Simulation summary

wurtzite ZnO alloyed with Cd at 25% of the cation sites, (0001) film at +3% biaxial strain, one quasi-random Zn36Cd12O48 cell, lowest unconstrained path found for polarization reversal in 48 formula units
functional: DFT-r2SCAN
remark: not checked against measurements
switching barrier: 40.7 meV per formula unit

a-GeS2, one HF molecule, at one cell's lowest site, centred 3.04 Å from the nearest atom of the undisturbed glass, closest contacts H to S 2.14 Å and H to Ge 3.05 Å
functional: rev-vdW-DF2 on r2SCAN+rVV10 geometries
remark: not checked against measurements; a learned potential made the glass
solution energy (from the free gas, negative if bound): -0.41 eV

wurtzite AlN [P63mc], O on N's site next to O on N's site, charge +1, spin 1/2, about Cs symmetry, nucleus: O with 4 Al at 1.87 to 2.00 Å, part of the defect, 2.0 Å from the atom with the most spin, mean of 2 alike
functional: PBEsol on HSE06 geometries
remark: this charge is never the stable one
isotropic ¹⁷O hyperfine coupling a: -182 MHz
axial ¹⁷O hyperfine coupling b (A∥ = a + 2b): -8.11 MHz
quadrupole coupling eQVzz/h of ¹⁷O: -0.47 MHz
net spin on the atom (in its Voronoi cell): 0.090 electrons

bare Co(0001) surface, C atom (bonded to H and 2 C, and to 3 Co of the surface) of intact adsorbed CoCp2, coverage 1.19 per nm²
functional: r2SCAN on r2SCAN+rVV10 geometries
remark: partly dissociated, with a bond stretched by over 18%; at best metastable, as a reacted form is lower
Bader charge of C (ground state): -0.26 e
Bader charge of C (with the core hole, counting its charge): -1.23 e
adsorbate's gain of Bader electrons with the core hole (which overstates the charge transfer): 0.79

the transition state of the gas-phase ligand exchange RuOF4 + BCl3 → RuOClF3 + BCl2F, singlet path
functional: ωB97X-D3(BJ)
B-F distance (forming bond): 1.81 Å
B-F Mayer bond order (forming bond): 0.38

step Si2H6* + F* → SiH3SiH2* + HF* on Ru(0001) with a preadsorbed F coverage of 11.8 nm⁻², 1.02 nm² cell
functional: harmonic transition-state theory on r2SCAN+rVV10//rev-vdW-DF2
remark: the same calculation in rev-vdW-DF2 missed its lab check on clean surfaces' barriers; an adsorbed state may be short-lived; only an estimate, as no saddle converged
log10 of the backward rate constant in s⁻¹ (300 °C, per site at unit coverages): -3.0

clean α-Al2O3(0001), reaction Al* + 3 HCl(g) + 2 N2H4(g) → Al vacancy holding 3 H + AlCl3(N2H4)2(g) at a top Al atom (originally bonded to 3 O), 1.37 nm² cell
functional: RPBE//r2SCAN+rVV10
remark: not checked against measurements
overall reaction energy per atom removed: -3.25 eV

reaction Ir(CH2CHCHCH2)(Cp)* → Ir(cyclo[CCHCHCHCH])(CH2CHCHCH2)* + H* on Ir(111) precovered with 5.6 NH per nm², 1.61 nm² cell
functional: rev-vdW-DF2
remark: this method missed its lab check on clean surfaces' barriers; the layer rearranges into a lower form than its reference; the layer has a lower arrangement that the search missed; counts from the reactant's rearranged layer; the top may be too high, as its layer is in a higher form than the reactant's; the search may have missed a lower arrangement of the layer
activation barrier from the adsorbed reactant: 0.66 eV

Ru2Al3 [I4/mmm], B trapped at a vacancy of Al, the lowest of the inequivalent Al sites, B next to 4 Ru and 1 Al
functional: DFT-r2SCAN
Bader charge of B: -0.32 e
Bader volume of B: 9.3 Å³

the reaction Al(EtCp)Cl2* → Al(EtCp)Cl* + Cl* on Al/Ru-terminated RuAl(110)
functional: harmonic transition-state theory on r2SCAN+rVV10//rev-vdW-DF2
remark: the same calculation in rev-vdW-DF2 missed its lab check on barriers; an adsorbate's ring lies on the surface, and has nearly left its metal; the slab's lower magnetic state isn't used
log10 of the forward rate constant in s⁻¹ (200 °C): 7.9
log10 of the forward rate constant in s⁻¹ (300 °C): 8.7
log10 of the forward rate constant in s⁻¹ (400 °C): 9.3
log10 of the backward rate constant in s⁻¹ (300 °C, per site at unit coverages): 9.9

4H-SiC, Au_Si, 4H polytype, charge 0, spin 3/2, on the hexagonal site of Si, about C3v symmetry, nucleus: Si with 4 C at 1.85 to 1.89 Å, 3.11 Å from the atom with the most spin, mean of 6 alike
functional: DD-PBE0 on HSE06 geometries
net spin on the atom (in its Voronoi cell): 0.019 electrons

unsupported (110) nanosheet comprising 7 cationic layers of t-Hf0.5Zr0.5O2 (P42/nmc), indexed on a 3.6 × 3.6 × 5.2 Å cell, Hf and Zr in alternate planes, bare
functional: r2SCAN+rVV10
remark: not checked against measurements; the film left that phase as it relaxed, and what it became depends on the search
excess stress per face along the cell's 5.06 Å edge (positive if tensile): 0.10 N/m
excess stress per face perpendicular to the cell's 5.06 Å edge (positive if tensile): 2.22 N/m
magnitude of the shear excess stress per face along the cell's 5.06 Å edge: 0.28 N/m

interstitial H in amorphous Sn-Zn oxide (Sn:Zn = 1:1), 155-atom sample no. 2
functional: DFT-r2SCAN
remark: a learned potential made the glass; not checked against measurements; the RPA puts such levels lower in energy; corrected for the glass's own relaxation
transition level below conduction band (+1/-1, between each charge's most stable site, counting only the hydride at -1): -1.07 eV

orthorhombic (Pca2_1) HfO2(001) ferroelectric capacitor with W(110) electrodes at zero bias, 8 cation planes thick, bcc W strained to fit the film, abrupt single-domain model, polarization counted from cubic fluorite, with 1/2 O removed for each outermost cation at its top interface, at the top electrode
functional: r2SCAN+rVV10
remark: this method missed its lab check; includes any change in the interface's bonding
change in the electron barrier on polarization switching (pointing away from the electrode minus toward it): 0.36 eV
effective screening length: 0.029 Å

Lu2Ni2In [Cmmm], with the a axis shorter than b
functional: DFT-PBEsol
remark: not checked against measurements
Fermi surface area summed over both spins: 23.3 Å⁻²
mean Fermi velocity: 5.81 ×10⁵ m/s
density of states at the Fermi level: 0.500 states/(eV atom)

interstitial H near the interface of Al2O3 on As-terminated GaAs(001), 1.0 Å into the GaAs from interface 2, the lower As-terminated (001) face of GaAs against Al2O3, bonded to 1 As at charge +1, bonded to 1 As at charge -1
functional: DFT-HSE06
remark: one site in one model; a metastable level; this method missed its lab check; includes rebonding
vertical level above valence band of GaAs (charge 0 to -1): 1.29 eV
relaxation energy after the vertical transition (charge 0 to -1): 0.68 eV
mass-weighted displacement ΔQ between the charge states (0/-1): 10.6 amu^½ Å

(101) surface of α-cristobalite SiO2 with a single-silanol density of 4.9 nm⁻², O atom (in C4H13N2O3Si; bonded to H and O; accepting an H bond from O, donating an H bond to O) of the adsorbed product of the step O-SiH(NMe2)2* + O3 → O-SiH(NMe2)(NMeCH2-OOOH)* (earlier: SiH(NMe2)3 binds at O-H and loses NMe2 as HNMe2), coverage 0.61 per nm²
functional: PBEsol ΔSCF on r2SCAN+rVV10 geometries
remark: not checked against measurements; the product may have lower forms; less sure, as electrons probably drifted into a level that the hole pulls down
core-level O 1s binding-energy shift (relative to O bonded to O in gaseous O3): -2.45 eV

ferroelectric o-phase (Pca21) Hf0.5Zr0.5O2 (001) layer between two grounded Ti-terminated TiN (111) contacts, 8 cation planes thick, ordered alloy, rock-salt TiN strained to fit the film, abrupt single-domain model, polarization counted from cubic fluorite, with Mo in place of the metal of the electrode's first plane at its top interface, at the bottom electrode
functional: PBEsol on r2SCAN+rVV10 geometries
remark: the same calculation in r2SCAN+rVV10 missed its lab check; includes any change in the interface's bonding
change in the electron barrier on polarization switching (pointing away from the electrode minus toward it): 0.49 eV

S-decorated Si dangling-bond defect (two Si-Si back bonds, one Si-O back bond) close to the Si(001)-HfO2 interface, 0.5 Å into the Si from interface 1, the upper (001) face of Si against HfO2
functional: DFT-HSE06
remark: one site in one model; shallow levels aren't counted; a lower structure may be missing; the passivant also bonds to other atoms; the defect moves or rebonds away from this site
stable charge with the Fermi level at the VBM of Si: 1 e
stable charge with the Fermi level at the CBM of Si: -1 e

near-interface N_O in an a-HfO2/a-In3GaZn2O8 stack, 6.4 Å into the amorphous In3GaZn2O8 from interface 1, at a site bonded to 1 Ga + 2 In + 1 Zn
functional: DFT-HSE06
remark: one site in one model
net spin moment (charge state +1): 0.00 μB
length of the N atom's shortest bond, to O (charge state +1): 1.507 Å
intrinsic atomic orbital (IAO) charge of the N atom (charge state +1): -0.70 e

chlorinated m-HfO2(-111) with 2.3 terminal Cl and 6.9 bridging Cl per nm², one impact of a neutral 15 eV Ar atom, incident along the normal, aimed at a point 0.1 Å from the highest atom, which is Cl, on a line that passes 0.07 Å from Cl 2.1 Å above the top and 0.70 Å from Hf 0.2 Å below the top, slab at 0 K
functional: r2SCAN molecular dynamics
remark: the total energy wasn't well conserved; one trajectory, not a mean
greatest recoil energy of any of the slab's O atoms: 0.48 eV
greatest recoil energy of any of the slab's Hf atoms: 3.85 eV
greatest recoil energy of any of the slab's Cl atoms: 7.39 eV

cleavage of the Si–O bond in the cluster model Si(NH2)2(OH)–OSiH3 of silicon oxynitride by two HF in water, 3 further explicit waters, etchant at 1 mol/L, its parts already together, associative path
functional: ωB97M-V/SMD//B3LYP-D4
remark: this method missed its lab check
electronic energy of the third intermediate relative to the separated reactants (adduct): -162.1 kJ/mol
electronic energy of the fourth transition state relative to the separated reactants (H transfer): -137.5 kJ/mol
electronic energy of the fourth intermediate relative to the separated reactants (adduct): -149.3 kJ/mol
electronic energy of the fifth transition state relative to the separated reactants (Si-O breaks): -124.7 kJ/mol
electronic energy of the product complex relative to the separated reactants: -189.9 kJ/mol

monoclinic ZrO2 [P21/c], N_O-C_O pair, charge 0, spin 1/2, on the O site with 4 Zr at a mean 2.21 Å and the O site with 3 Zr at a mean 2.09 Å, about C1 symmetry, nucleus: Zr with 5 O at 2.03 to 2.46 Å, 1 C at 2.13 Å and 1 N at 2.15 Å, 2.15 Å from the atom with the most spin
functional: DD-PBE0 on HSE06 geometries
remark: this charge is never the stable one; the isotropic part lacks core polarization
axial ⁹¹Zr hyperfine coupling b (A∥ = a + 2b): -0.65 MHz

bare SnO2(110) in the rutile structure, ordered monolayer of the phosphonic acid C11H25O3P (R-PO(OH)2 → RPO3H* + H*, R = undecyl, H* on a surface anion), 3.11 molecules per nm², 2 per cell
functional: r2SCAN+rVV10 on rev-vdW-DF2 geometries
remark: this kind of calculation missed its lab check; sensitive to the slab's thickness; such changes were mostly too negative; a proton has passed between the heads, so the equation gives their average form
change in work function on coating (the step in the vacuum level, with no band bending): -1.38 eV

H-terminated Ge(110) surface, one H atop each top Ge atom, after Br substitution of 4.4 H nm⁻², 1.36 nm² cell
functional: r2SCAN+rVV10
mean Bader charge before the modification (surface Ge bonded to 1 Br of the added atoms): 0.31 e
mean Bader charge after the modification (surface Ge bonded to 1 Br of the added atoms): 0.37 e
mean length of the intact back bonds to Ge before the modification (surface Ge bonded to 1 Br of the added atoms): 2.433 Å
mean length of the intact back bonds to Ge after the modification (surface Ge bonded to 1 Br of the added atoms): 2.425 Å

In-Zn-O in the amorphous phase (In:Zn at. ratio 1:5), Zn atom (bonded to 4 O at 1.89 to 2.04 Å), defect-free, quenched sample 4
functional: DFT-r2SCAN
remark: such values missed their lab check; a learned potential made the glass; the sign means little, as η is near 1
quadrupole coupling C_Q of ⁶⁷Zn: 25.8 MHz
field-gradient asymmetry η: 0.91

Te_Cu at the fcc Cu Σ9 (221)[1-10] symmetric tilt grain boundary, one Te atom per 0.39 nm² of boundary, pulled along its normal at 0 K with the lateral lattice held, 80-site bicrystal 5.1 Å across at its narrowest with boundaries 12 Å apart
functional: DFT-PBEsol
remark: not checked against measurements
last normal stress before it first gives way: 9.7 GPa

amorphous In-Zn oxide (In:Zn = 2:1), In atom (bonded to 5 O; 2.97 Å from the defect) at two interstitial H from a split H2 (charge 0; as one H on metal and a hydroxyl; the metals nearest to either H are Zn at 1.6 Å, Zn at 1.7 Å, In at 2.6 Å, Zn at 2.6 Å and In at 2.6 Å)
functional: DFT-r2SCAN
remark: such values missed their lab check, which had only other elements; a learned potential made the glass
quadrupole coupling C_Q of ¹¹⁵In: -220 MHz
field-gradient asymmetry η: 0.48

S-decorated O vacancy near the interface of amorphous SiO2 on amorphous InGaZnO4 (interface model 2), 0.4 Å into the amorphous SiO2 from interface 1
functional: DFT-HSE06
remark: one site in one model; includes a wider rearrangement of the stack; the defect moves or rebonds away from this site; not checked against measurements
binding energy (positive if bound) relative to a free S atom (charge +2 before and after): 3.55 eV
binding energy (positive if bound) relative to a free S atom (Fermi level at the VBM of amorphous InGaZnO4): 4.51 eV

gaseous LaCl3(PMe3), name: trichloro(trimethylphosphine)lanthanum
functional: G0W0@ωB97X-D3(BJ)//ωB97X-D3(BJ)
remark: not checked against measurements
binding energy of occupied level 13 (counted from the highest, with levels of like energy grouped): 23.2 eV
binding energy of occupied level 14 (counted from the highest, with levels of like energy grouped): 24.9 eV
binding energy of occupied level 15 (counted from the highest, with levels of like energy grouped): 26.1 eV
binding energy of occupied level 16 (counted from the highest, with levels of like energy grouped): 26.5 eV

entrance-channel complex of the gas-phase HfFI3 + HF → HfF2I2 + HI protolysis, singlet
functional: PBE0-D3(BJ)//ωB97X-D3(BJ)
remark: not checked against measurements
enthalpy at 298 K relative to the separated reactants: -25.9 kJ/mol

amorphous In-Zn oxide (In:Zn = 1:3), O atom (of those within 4 Å) whose 1s level changes most at an O vacancy holding one H (charge -1; with two electrons trapped on metals)
functional: HSE06 ΔSCF on r2SCAN geometries
remark: not checked against measurements; a learned potential made the glass; without the cell's charged background, about 0.2 eV higher per unit of positive charge; most sites may ionize in a larger cell; some sites aren't minima in HSE06; some sites include a lasting rearrangement of the glass; most sites are probably less stable than at charge +1
core-level O 1s binding-energy shift (relative to its element's mean in the defect-free film, mean over 27 sites): -0.56 eV
core-level O 1s binding-energy shift (relative to its element's mean in the defect-free film, lowest of 27 sites): -1.73 eV
core-level O 1s binding-energy shift (relative to its element's mean in the defect-free film, highest of 27 sites): 0.81 eV
core-level O 1s binding-energy shift (relative to its element's mean in the defect-free film, mean over the 3 sites where it's bonded to 2 In and 2 Zn): -0.42 eV
core-level O 1s binding-energy shift (relative to its element's mean in the defect-free film, mean over the 6 sites where it's bonded to 1 In and 2 Zn): -1.15 eV
core-level O 1s binding-energy shift (relative to its element's mean in the defect-free film, mean over the 3 sites where it's bonded to 1 In and 3 Zn): 0.03 eV